First-principles data

When a surface Hf atom (bonded to 6 O and H; 1.6 Å below the adsorbate-free surface's top heavy atom) beside the adsorbed product of the step O-Hf(NMe2)3* → O-HfH(NMe2)2* + MeN=CH2 (earlier: Hf(NMe2)4 binds at O-H and loses NMe2 as HNMe2) on hydroxylated m-HfO2(-111) slab with 2.3 singly coordinated and 2.3 bridge-bonded OH groups per nm² of surface (coverage 0.76 per nm²) is calculated with r2SCAN+rVV10 (remark: the product may have lower forms), the min. Hf-O bond distance is 2.02 Å, the Hf-O bond length (max) is 2.20 Å and the Hf–H bond length is 2.05 Å.